First-principles data

- gas-phase dissociative ionization e⁻ + LaCl3(NMe3) → LaCl2(NMe3) + Cl⁺ + 2 e⁻: PBE0-D3(BJ)//ωB97X-D3(BJ) (remark: not checked against measurements) thermodynamic threshold (T = 0 K) 18.55 eV
- cassiterite (SnO2), substitutional Ca on the Sn site (Ca_Sn), in its lowest form at each charge: DFT-HSE06 (remark: the supercell may bias an open shell's anisotropy; not checked against measurements) hydrostatic strain-induced shift in formation energy for charge state q = 0 at ΔV/V = -1.5% 248 meV, hydrostatic strain-induced shift in formation energy for charge state q = 0 at ΔV/V = +1.5% -248 meV, formation energy at -2% (001) biaxial strain relative to the unstrained crystal, q = 0 410 meV, formation energy at +2% (001) biaxial strain relative to the unstrained crystal, q = 0 -396 meV, ΔEf (q = 0) at -1% strain under uniaxial stress along [100] 38 meV, ΔEf (q = 0) at +1% strain under uniaxial stress along [100] -45 meV